Simulation summary

## GB diffusion of P in the Σ5 (310)[001] symmetric tilt GB of fcc Ir
RPBE results
remark: the same calculation in r2SCAN missed its lab check
Q = E_f + Em along [001] (E_f = 0 if no defect must form): 1.49 eV
Q = E_f + Em along [1-30] (E_f = 0 if no defect must form): 1.52 eV
activation energy difference relative to bulk diffusion, along the easiest direction: -0.56 eV
activation energy in the easiest direction minus the bulk value, plus the segregation energy: -2.71 eV

## H diffusion along the Σ9 (114)[1-10] symmetric tilt grain boundary in fcc Rh
DFT (PBEsol) results
remark: the same calculation in r2SCAN missed its lab check
Q = E_f + Em along [1-10] (E_f = 0 if no defect must form): 0.21 eV
Q = E_f + Em along [22-1] (E_f = 0 if no defect must form): 0.71 eV
activation energy difference relative to bulk diffusion, along the easiest direction: -0.28 eV
activation energy in the easiest direction minus the bulk value, plus the segregation energy: -0.47 eV